Calculated properties

| crystal | functional | enthalpy of formation [eV per atom] |
|---|---|---|
| stannite SnHgCu₂Te₄ | r2SCAN+rVV10 | -0.2 |